DFT results

As substituting for O (site 2 of 3) in double perovskite Ca3TeO6 (site fraction 1/24) was studied in r2SCAN, where its substitution energy equals 7.1 eV. Hf substituting for Sc in trigonal Sc2TiB6 (P-31m, no. 162) (site fraction 1/12) was studied in optB86b-vdW (remark: doubtful: it includes the strain energy of another functional's geometry), where its substitution energy equals -0.6 eV. Within PBEsol, Sb substituting for Si in orthorhombic Ba2SiO4 (Pnma, no. 62) (site fraction 1/4) is found to have a substitution energy of 6.7 eV. Ag substituting for Cu in LaCu2Al3 (P6/mmm) (1 in 18) was studied in LDA (remark: doubtful: it includes the strain energy of another functional's geometry), where its substitution energy equals 0.2 eV. Ge substituting for Ga in orthorhombic In2GaP3 (Pmn2_1, no. 31) (site fraction 1/4) was studied in MS0 (remark: doubtful: it includes the strain energy of another functional's geometry), where its substitution energy equals 1.5 eV. Sb substituting for Hg (site 3 of 3) in triclinic BeHg3S4 (P1, no. 1) (site fraction 1/12) was studied in PBEsol (remark: doubtful: it relaxed to a cell whose proportions differ from the given one's by over 8%), where its substitution energy equals 1.2 eV. Zn substituting for Ni in orthorhombic LaNi2Al5 (Immm, no. 71) (site fraction 1/8) was studied in LDA (remark: doubtful: it includes the strain energy of another functional's geometry), where its substitution energy equals 1.3 eV. Pb substituting for Sn (9-fold site) in hexagonal LaRh6Sn4 (P-6m2, no. 187) (site fraction 1/12) was studied in SCAN (remark: doubtful: it includes the strain energy of another functional's geometry), where its substitution energy equals 1.4 eV. Ni substituting for Cr in monoclinic CrGaSe3 (Cc, no. 9) (site fraction 1/6) was studied in r2SCAN+rVV10, where its substitution energy equals 1.8 eV. W substituting for Nb (next to 3 C and 3 N) in TaNb2CN2 (P-6m2) (1 in 16) was studied in SOGGA (remark: doubtful: it includes the strain energy of another functional's geometry), where its substitution energy equals 1.4 eV. O substituting for C in hexagonal Hf4AuZnC2 (P-6m2, no. 187) (site fraction 1/8) was studied in PBEsol, where its substitution energy equals -3.3 eV. Within r2SCAN+rVV10, Nb substituting for Pb (6-fold site) in minium (Pb3O4) (site fraction 1/12) is found to have a substitution energy of -6.0 eV. Mo substituting for Ga in chalcopyrite CuGaSe2 (I-42d) (1 in 8) was studied in PBEsol, where its substitution energy equals 2.5 eV. Within rMS-RPBEl, S substituting for N in rhombohedral Hf2InN (R-3m, no. 166) (site fraction 1/7) (remark: doubtful: it includes the strain energy of another functional's geometry) is found to have a substitution energy of 1.8 eV. Within HSE06, Ag substituting for Sr (4-fold site) in orthorhombic SrHfO3 (Cmcm, no. 63) (site fraction 1/8) is found to have a substitution energy of 7.6 eV. Nb substituting for Al in CuAl2O4 (Fd-3m) (1 in 8) was studied in r2SCAN, where its substitution energy equals 0.0 eV. Sb substituting for Bi (3-fold site) in rhombohedral Bi4As3 (R-3m, no. 166) (site fraction 1/16) was studied in BEEF-vdW (remark: doubtful: it includes the strain energy of another functional's geometry), where its substitution energy equals -0.2 eV. Within r2SCAN, Hf substituting for Pb in orthorhombic PbO2 (Pnma, no. 62) (site fraction 1/8) (remark: doubtful) is found to have a substitution energy of -8.2 eV. Pb substituting for Ga (site 2 of 2) in trigonal Sc9Ga3O2 (P-3m1, no. 164) (site fraction 1/6) was studied in HSE06, where its substitution energy equals 0.5 eV. Within HSE06, Al substituting for Si in tetragonal LaW2Si2C (P4/mmm, no. 123) (site fraction 1/8) (remark: doubtful: it includes the strain energy of another functional's geometry) is found to have a substitution energy of 0.5 eV. Within PBEsol, Ti substituting for Mg in bridgmanite (MgSiO3) (Pnma, no. 62) (site fraction 1/8) is found to have a substitution energy of 2.7 eV. Within optB88-vdW, Mo substituting for Nb in monoclinic Nb8Fe2PdSb4 (C2, no. 5) (site fraction 1/16) (remark: doubtful: it includes the strain energy of another functional's geometry) is found to have a substitution energy of 0.6 eV. Sb substituting for Ge in tetragonal Pt7AlGe2 (I4/mmm, no. 139) (site fraction 1/6) was studied in r2SCAN-L (remark: doubtful: it includes the strain energy of another functional's geometry), where its substitution energy equals 0.3 eV. Ag substituting for Mg in rhombohedral Mg2Ti3AlS8 (R-3m, no. 166) (site fraction 1/4) was studied in vdW-DF-cx (remark: doubtful: it includes the strain energy of another functional's geometry), where its substitution energy equals 2.0 eV. In substituting for Si in orthorhombic Nb4SiC2 (Cmcm, no. 63) (site fraction 1/6) was studied in BEEF-vdW (remark: doubtful: it includes the strain energy of another functional's geometry), where its substitution energy equals 2.5 eV. W substituting for Re in cubic NaReF6 (Fm-3m, no. 225) (site fraction 1/4) was studied in optB88-vdW (remark: doubtful: it includes the strain energy of another functional's geometry), where its substitution energy equals -2.9 eV. Mg substituting for Ca in orthorhombic Ca2SnO4 (Pbam, no. 55) (site fraction 1/8) was studied in PET-OMAD-S (machine-learned potential), where its substitution energy equals 1.3 eV. Within WC, Mn substituting for Ni (9-fold site) in a sheet of TaNi2Te3 (site fraction 1/12) (remark: doubtful: it includes the strain energy of another functional's geometry) is found to have a substitution energy of 0.8 eV. Within SevenNet-l3i5 (machine-learned potential), Al substituting for Pt (next to 2 Co and 10 Pt) in hexagonal CoPt5 (P-62m, no. 189) (site fraction 1/30) is found to have a substitution energy of -2.5 eV. Within r2SCAN, Ge substituting for Si (site 2 of 2) in rhombohedral W2TiSi2C5 (R3m, no. 160) (site fraction 1/8) is found to have a substitution energy of 1.2 eV. Te substituting for P (4-fold site) in orthorhombic LaRh2P2 (Fmmm, no. 69) (site fraction 1/12) was studied in SOGGA (remark: doubtful: it includes the strain energy of another functional's geometry), where its substitution energy equals 2.1 eV. Ga substituting for Ni (next to 2 Ag, 4 Cu, 4 Ni and 2 Sn) in orthorhombic Ni8AgCu4Sn3 (Pmmm, no. 47) (site fraction 1/16) was studied in HSE06 (remark: doubtful: it includes the strain energy of another functional's geometry), where its substitution energy equals -0.1 eV.